At the HSE06+D3(BJ) level, ZrTeS$_{4}$ [P2/m] shows a calculated band gap E$_{g}$ of 1.30 eV.
At the r2SCAN level, Sr$_{3}$PbO$_{4}$ [Pm$\bar{3}$m] shows an E$_{f}$ of -2.52 eV/atom.